Task: estimate the LAK on r2SCAN geometries result for an O atom (neighbours Ga at 1.91 Å (which has 4 O), In at 2.05 Å (4 O), In at 2.19 Å (5 O); 3.4 Å from the defect) at an O vacancy holding one H (charge 0; as H on metal; the missing O was bonded to 3 In and 1 Ga; nearest metals In at 1.6 Å, Ga at 2.2 Å, In at 2.3 Å, In at 3.3 Å and Ga at 3.6 Å) in amorphous indium-gallium oxide (1:1 In:Ga) (remark: not checked against measurements; a learned potential made the glass; this form is never the stable one in HSE06).
Answer: isotropic hyperfine interaction constant of the ¹⁷O nucleus -40.0 MHz, principal ¹⁷O HFCC (smallest in magnitude) -28.4 MHz, principal ¹⁷O HFCC (middle in magnitude) -28.6 MHz and principal ¹⁷O hyperfine coupling constant of largest magnitude -63.1 MHz

Q: What does optB88-vdW//r2SCAN+rVV10 give for the reaction N-H* + BCl3 → N-BCl2* + HCl on NH2/NH-terminated amorphous Si3N4 (4.3 NH2/nm², 4.3 NH/nm²) (1.16 nm² cell) (remark: not checked against measurements; its edge-sharing tetrahedra may be unusually reactive; one patch of a glass that a learned potential made; the adsorbed by-product has given its proton to another atom; the slab has a lower form)?
A: The ΔE, separated reactants → adsorbed products is -1.47 eV and the by-product desorption energy is 0.84 eV.

Q: What does HSE06 on r2SCAN geometries give for an In atom (neighbours O at 2.04, 2.07, 2.10, 2.23 and 2.30 Å; nearest metal Ga at 3.26 Å; 2.69 Å from the defect) at interstitial H (charge 0; as H on metal; nearest metals In at 2.2 Å, In at 2.6 Å, Ga at 2.6 Å, In at 2.7 Å and In at 3.0 Å) in amorphous In-Ga-Zn-O (In:Ga:Zn = 4:1:1) (remark: a learned potential made the glass; the structure isn't a minimum in HSE06; this form is never the stable one in HSE06)?
A: The local s spin magnetization inside the PAW sphere is -0.003 electrons, the α minus β p-electron population in the atom's PAW sphere is -0.003 electrons and the d component of the site-projected spin magnetisation (PAW sphere) is -0.001 electrons.

Task: estimate the GGA-PBEsol result for Ag on Mo's site in MoSi2 (space group I4/mmm) (remark: not checked against measurements).
Answer: relative formation energy of Ag (most stable site = 0) under extreme Mo-rich conditions, at which a native defect forms at no energy cost 4.93 eV, relative formation energy of Ag (most stable site = 0) under extreme Si-rich conditions, at which a native defect forms at no energy cost 0.00 eV and formation energy above that of the most favorable Ag site, for chemical potentials at the middle of their allowed range 0.61 eV